ordered Ge₀.₅Sn₀.₅Se₂, 2D form, +1.6% equibiaxial in-plane strain; GLLB-SC; calculated band gap: 0.82 eV
ThNiPb [P6̄2m, No. 189]; r2SCAN+rVV10; calculated band gap: 0.00 eV
Hf5Nb2N7 [C2/m], on the lattice of Ti5Nb2N7; DFT-r2SCAN; calculated band gap: 0.00 eV
PbTiO₂Te [P4mm, No. 99]; DFT-HSE06; calculated band gap: 0.77 eV
ScAl₃O₆ [P3̄m1, No. 164], at p = 8 GPa; DFT-HSE06; calculated band gap: 6.05 eV
YAlO₃ (yttrium orthoaluminate) [R3̄c, No. 167], at p = 2.5 GPa; vdW-DF-cx; calculated band gap: 5.12 eV
ordered HfSe₁.₅Te₀.₅ [P3m1, No. 156]; r2SCAN+rVV10; calculated band gap: 0.00 eV
bixbyite scandia; PBE0; calculated band gap: 6.48 eV; vs lab value: band gap = 6.0 eV (cubic)